Calculated properties

| Crystal | Space group | Case | Theory | Remark | Result |
|---|---|---|---|---|---|
| tetragonal AISe | - | +0.5% biaxial strain in the (110) plane | OFR2 | - | energy relative to the unstrained cell 0.221 meV/atom; mean in-plane stress, positive in tension 0.356 GPa |
| Cu3N | Pm-3m | +0.8% biaxial strain in the (110) plane | LDA | - | energy relative to the unstrained cell 0.960 meV/atom; mean in-plane stress, positive in tension 1.555 GPa |
| corundum-type vanadium trioxide | #167 | +2% uniaxial strain along [11-20] | SevenNet-0 (machine-learned potential) | - | energy relative to the unstrained cell 1.044 meV/atom; uniaxial stress, positive in tension 1.661 GPa |
| Ta11Cr | #65 | +0.8% biaxial strain in the (100) plane | PET-OMat-S (machine-learned potential) | - | energy relative to the unstrained cell 1.052 meV/atom; mean in-plane stress, positive in tension 1.234 GPa |
| LaLi3Al2 | P6/mmm | +1% uniaxial strain along [11-20], other dimensions held | SOGGA | - | energy relative to the unstrained cell 0.123 meV/atom; uniaxial stress, positive in tension 0.285 GPa |
| CsInBiH | #156 | +2% biaxial strain in the (0001) plane, other dimensions held | r2SCAN | - | energy relative to the unstrained cell 4.749 meV/atom; mean in-plane stress, positive in tension 1.190 GPa |
| Ag4Zn2SnSiO8 | #1 | -2.4% biaxial strain in the (100) plane | PBEsol | - | energy relative to the unstrained cell 6.316 meV/atom; mean in-plane stress, positive in tension -2.837 GPa |
| Mo2WPt6Cu3 | #65 | -2% biaxial strain in the (001) plane | EAM (force field) | - | energy relative to the unstrained cell 4.668 meV/atom; mean in-plane stress, positive in tension -2.705 GPa |
| Zr2Mo3WO16 | #1 | +1% biaxial strain in the (001) plane, other dimensions held | PET-OMAD-S (machine-learned potential) | - | energy relative to the unstrained cell 1.938 meV/atom; mean in-plane stress, positive in tension 2.333 GPa |
| AuAgPd2In2 | #156 | +3% biaxial strain in the (0001) plane, other dimensions held | r2SCAN | doubtful | energy relative to the unstrained cell 27.79 meV/atom |
| V3B2 | #127 | -0.8% biaxial strain in the (001) plane | SevenNet-l3i5 (machine-learned potential) | - | energy relative to the unstrained cell 1.826 meV/atom; mean in-plane stress, positive in tension -3.653 GPa |
| KBa2O6I | #148 | +1.6% uniaxial strain along [11-20] | SevenNet-l3i5 (machine-learned potential) | doubtful: the cells may differ in a second way, such as a distortion that only some of them made, so their differences needn't come from the stated change | energy relative to the unstrained cell -0.033 meV/atom; uniaxial stress, positive in tension 0.677 GPa |
| VCoGe | #62 | -1.6% biaxial strain in the (001) plane | PBEsol | - | energy relative to the unstrained cell 6.975 meV/atom; mean in-plane stress, positive in tension -5.561 GPa |
| theta-aluminium oxide | - | +3.6% uniaxial strain along [100], other dimensions held | r2SCAN | doubtful: two programs disagree under PBEsol | energy relative to the unstrained cell 10.39 meV/atom |
| Nb2Co2SiGe | #115 | +2.4% uniaxial strain along [001] | MS-PBEl | - | energy relative to the unstrained cell 7.255 meV/atom; uniaxial stress, positive in tension 6.509 GPa |
| Sn4Se3SC4N4F4 | Pm | +0.75% biaxial strain in the (001) plane | rev-vdW-DF2 | - | energy relative to the unstrained cell 0.191 meV/atom; mean in-plane stress, positive in tension 0.272 GPa |
| MoWN4 | #187 | +3% biaxial strain in the (11-20) plane, other dimensions held | CHGNet 0.3.0 (machine-learned potential) | - | energy relative to the unstrained cell 31.80 meV/atom; mean in-plane stress, positive in tension 16.28 GPa |
| Rh8Au | I4/mmm | -1% biaxial strain in the (001) plane | GFN1-xTB (tight binding) | - | energy relative to the unstrained cell 1.915 meV/atom; mean in-plane stress, positive in tension -2.655 GPa |
| Ba3Sn2O7 | #65 | -1.6% biaxial strain in the (100) plane | r2SCAN | - | energy relative to the unstrained cell 4.123 meV/atom; mean in-plane stress, positive in tension -2.410 GPa |
| hafnium(IV) silicate | #216 | +1.2% uniaxial strain along [110] | PBEsol | - | energy relative to the unstrained cell 0.622 meV/atom; uniaxial stress, positive in tension 0.780 GPa |
| Ba3In2O6 | #139 | +0.75% uniaxial strain along [100] | PET-OMAD-S (machine-learned potential) | - | energy relative to the unstrained cell 0.200 meV/atom; uniaxial stress, positive in tension 0.498 GPa |
| PbSn2S3 | #164 | -0.75% uniaxial strain along [1-100] | optPBE-vdW | - | energy relative to the unstrained cell 0.302 meV/atom; uniaxial stress, positive in tension -0.453 GPa |
| Nb2V2PdIn | #35 | -2.4% uniaxial strain along [010], other dimensions held | SevenNet-l3i5 (machine-learned potential) | doubtful: it relaxed to a cell whose proportions differ from the given one's by over 8% | energy relative to the unstrained cell 6.962 meV/atom; uniaxial stress, positive in tension -5.729 GPa |
| BaCuBiS3 | #11 | +1.5% uniaxial strain along [010], other dimensions held | PBEsol | - | energy relative to the unstrained cell 1.671 meV/atom; uniaxial stress, positive in tension 1.566 GPa |